{"formula": "SnReSe4", "sg": "P-6m2", "case": "on the lattice of SnReS4", "xc": "rev-vdW-DF2", "average nearest-neighbor distance [Å]": 2.612, "⟨d⟩ from the Se site to its 3 NNs [Å]": 2.612}
{"formula": "Pt3Zn3Ga2", "sg": "Pm, monoclinic", "case": "cell parameters taken from Pt3Hg3Ga2", "xc": "GGA-PBE", "average nearest-neighbor distance [Å]": 2.544, "d_avg (Zn site to first-shell neighbours) [Å]": 2.782}